DFT results

At the DFT-PBE level, V2HF [#115] (on the lattice of Ti2HF) shows a net magnetic moment μ of 0.71 μB per atom.
At the AM05 level, CaAgCoAs2 [#119] (-1% biaxial strain in the (001) plane) shows a net magnetic moment μ of 0.00 μB per atom.
At the PBE+D3(BJ) level, TaReSe3Te [#156] (at 3 GPa) shows a net magnetic moment μ of 0.04 μB per atom.
At the LAK level, MnNi3F8 [#10] (-2.4% biaxial strain in the (001) plane) shows a net magnetic moment μ of 0.25 μB per atom.
According to DFT-PBEsol, Fe7Ni [Im-3m] has a net magnetic moment μ of 2.34 μB per atom.
According to WC, RhCo2 [P-6m2] has a net magnetic moment μ of 1.36 μB per atom.
At the DFT-PBE level, MnFePtNi9 [#156] shows a net magnetic moment μ of 0.99 μB per atom.
According to DFT-r2SCAN, L12 NiPt3 [Pm-3m] (remark: not the ground state; doubtful) has a net magnetic moment μ of 0.44 μB per atom.
At the DFT-PBEsol level, ZrVF6 [I4/mmm] shows a net magnetic moment μ of 0.00 μB per atom.
According to DFT-PBE, IrMoO4 [#65] (at 10 GPa) (remark: not the ground state) has a net magnetic moment μ of 0.16 μB per atom.
At the DFT-PBE level, RuOs [Cmmm] (on the lattice of RuFe) shows a net magnetic moment μ of 0.00 μB per atom.
At the DFT-PBEsol level, Rb3CrBr6 [I4/mmm] (at 2 GPa) shows a net magnetic moment μ of 0.30 μB per atom.
At the DFT-PBEsol level, ScAgV2O6 [#121] shows a net magnetic moment μ of 0.19 μB per atom.
According to DFT-PBE, Fe3Pd4Ni2Si3 [#164] has a net magnetic moment μ of 0.81 μB per atom.
According to optB88-vdW, VAsI [#187] has a net magnetic moment μ of 0.67 μB per atom.
At the PBE+U level, GdNiAg12 [Fm-3c] shows a net magnetic moment μ of 0.55 μB per atom.
According to DFT-r2SCAN, La3TiAl2O9 [#123] has a net magnetic moment μ of 0.06 μB per atom.
At the DFT-r2SCAN level, MnFe2Ni3 [#12] shows a net magnetic moment μ of 1.83 μB per atom.
According to AM05+U, VNbO4 [#65] (at 10 GPa) has a net magnetic moment μ of 0.33 μB per atom.
At the SCAN level, NiPS3 [#12] (+1% biaxial strain in the (001) plane) shows a net magnetic moment μ of 0.00 μB per atom.
According to DFT-PBEsol, Mn2HgSn [#47] (+4.5% biaxial strain in the (100) plane) has a net magnetic moment μ of 0.00 μB per atom.
According to rSCAN, PrAlSn [#109] (+3% biaxial strain in the (001) plane) has a net magnetic moment μ of 0.83 μB per atom.
According to PBE+U, Co2Te3O9 [#176] has a net magnetic moment μ of 0.00 μB per atom.
According to DFT-PBEsol, TiReFeCo [P4mm] has a net magnetic moment μ of 0.60 μB per atom.